Computed values

| Crystal | Symmetry | Method | Result |
|---|---|---|---|
| CaCuSn2 | P21/m | r2SCAN | mean ε2 over 800–2500 nm (interband only, no Drude term) 18 |
| ZnIn12Bi3 | P4/mmm | r2SCAN | average volume per atom 27.3 A^3/atom |
| Sr2InRhO6 | P2_1/c | r2SCAN | average spin moment per Rh atom including induced moments 2 μ_B |
| Ti8C3O3N | R-3m | r2SCAN | unscreened free-electron (Drude) plasma energy 3.30 eV; lowest of the three principal unscreened plasma energies 2.63 eV; lowest plasmon frequency 11.66 eV; −ε′/ε″ (633 nm) 0.31; solar absorptance at zero transmittance 40 %; visible light transmission (VLT) through a 10 nm film 33 % |
| BaCdS2 | Pnma | r2SCAN+rVV10 | valence-band separation Ev1 − Ev2 0.00 eV |
| Cs2(H3PO4)(SeO4) | P2_1/c | r2SCAN | C46 2.8 GPa |
| Sc10Ge3As3 | P-62m | r2SCAN | small-sphere absorption in water over the 400–700 nm range 15 μm²/μm³; small-sphere absorption in water over the 700–1350 nm range 6.0 μm²/μm³ |
| V3Mn | R-3m | r2SCAN | R(450 nm) 58 %; R(550 nm) 60 %; R(633 nm) 61 %; R(650 nm) 61 % |
| TlCrOsO6 | P312 | r2SCAN | magnetic moment per atom 0.00 μB per atom |
| Ti3FeRh4 | C2/m | r2SCAN | g(EF) 0.63 per eV per atom |
| Hf4MnIn3 | P4/mmm | r2SCAN | R(450 nm) 47 %; R(550 nm) 46 %; R(633 nm) 48 %; R(650 nm) 48 % |
| PbZnO2 | Pmn21 | r2SCAN+rVV10 shifted to the HSE06 gap | refractive index n (λ → ∞) 2.23; electronic part of the relative permittivity (εel) 4.98; RI at 589 nm 2.35; optical anisotropy Δn in the long-wavelength limit 0.105; birefringence at a wavelength of 589 nm 0.115; reciprocal dispersive power 14 |
| Sc4Ni2Cu | R-3m | r2SCAN | Bader volume averaged over Sc sites 12.5 Å3; Bader volume averaged over Ni sites 27.1 Å3; Bader volume averaged over Cu sites 19.9 Å3 |
| Cr8ZnAl3 | P4/mmm | r2SCAN | bulk modulus B 111 GPa |
| Co2FeSnO6 | R3 | r2SCAN+U | number of 3d electrons per cobalt atom in filled states 7.1; normalized first moment of the occupied Co 3d projected density of states about the VBM -2.54 eV; number of 3d electrons per iron atom in filled states 5.6; normalized first moment of the occupied Fe 3d projected density of states about the VBM -6.01 eV; number of 5s electrons per tin atom in filled states 0.6; normalized first moment of the occupied Sn 5s projected density of states about the VBM -6.97 eV |
| Ba2CdUS6 | C2/m | r2SCAN + spin-orbit coupling | magnitude of the valence-band spin splitting 0.00 meV; VB spin-splitting coefficient α 0.00 eV Å; conduction-band spin splitting 0.00 meV; linear spin-splitting coefficient of the conduction band 0.00 eV Å |
| K3Bi2(PO4)3 | C2/c | r2SCAN | valence-band separation Ev1 − Ev2 0.00 eV |
| Na2Cr2TiS6 | C2/m | r2SCAN | n-type DOS effective mass 9.5 mₑ; conduction-band effective DOS at 300 K 7.3e+20 cm⁻³; CB1–CB2 separation within the CBM spin channel 0.00 eV; effective mass (holes) 1.1 mₑ; DOS effective mass m*_DOS (holes) 2.4 mₑ; valence-band effective DOS at 300 K 9.4e+19 cm⁻³ |
| Ag4RhF7 | F-43m | r2SCAN shifted to the HSE06 gap | direct optical absorption coefficient α at λ = 589 nm 0.00 per μm; ideal solar cell efficiency η (thickness L = 0.5 μm, direct absorption) 8.1 % |
| Sr3CaRh | C2/m | r2SCAN | formation energy -0.18 eV/atom |
| Pb2O3 | R-3c | r2SCAN | n-type DOS effective mass 4.0 mₑ; conduction-band effective DOS at 300 K 2e+20 cm⁻³; energy of the next conduction band above the lowest one 3.29 eV; effective mass (holes) 1.6 mₑ; DOS effective mass m*_DOS (holes) 5.9 mₑ; valence-band effective DOS at 300 K 3.6e+20 cm⁻³ |
| CaMnO3 | Cmcm | r2SCAN+U | electron effective mass m* 1.60 mₑ |
| Sc2Ni3Si4 | Cmce | r2SCAN | g(EF) 0.46 per eV per atom |
| Cu2InSeS2 | Cc | r2SCAN | modulus of elasticity in shear 23.2 GPa; Young's modulus E 63.1 GPa; lateral contraction ratio ν 0.36; theoretical density 5.12 g/cc; K 74.0 GPa; universal elastic anisotropy index 1.2 |
| C6H12N2O2S | P-1 | r2SCAN+rVV10 | pressure coefficient of the band gap dE_g/dP -68.9 meV/GPa; computed slope of Eg versus the natural logarithm of volume 0.95 eV; computed slope of the minimum direct gap vs. ln(V/V0) 1.00 eV; K 13.8 GPa |
| HfCoB4 | Pbam | r2SCAN | (ρλ)_max (worst transport axis) 31.8 ×10⁻¹⁶ Ω m² |
| Cs4La3CeS8 | R-3m | r2SCAN+rVV10 | average volume per atom 32.1 A^3/atom |
| Li4Pa3NpSe8 | R-3m | r2SCAN | abs(m_spin) on Pa (SOC) 1.19 μ_B; abs(m_spin) on Np (SOC) 3.64 μ_B |
| Ca2SiN2 | Cmce | r2SCAN | Re(ε) at 633 nm 5.5; imaginary part of the dielectric constant at a wavelength of 633 nm 0.90 |
| KCuAsO4 | I-4 | r2SCAN | average volume per atom 15.9 A^3/atom |
| C10H5FN2 | P-1 | r2SCAN+rVV10 shifted to the HSE06 gap | n(589 nm) at 21° from the b axis 1.53; n (λ = 589 nm, E at 19° to a) 1.94; RI at 589 nm (48° from the c axis) 2.54 |
| LaScGe3 | P6_3/mmc | r2SCAN | modulus of elasticity in shear 48.4 GPa; Young's modulus E 121 GPa; lateral contraction ratio ν 0.25; theoretical density 5.99 g/cc; K 78.8 GPa; universal elastic anisotropy index 0.13 |